Simulation summary

Formula	Space group	System	Method	Remark	Energy per atom referenced to the P-3m1-ordered phase with 50% unlike pairs [meV atom⁻¹]
PtSeTe	P3m1	P3m1 order with 75% unlike pairs	r2SCAN+rVV10	doubtful: it includes the strain energy of another functional's geometry	-6.720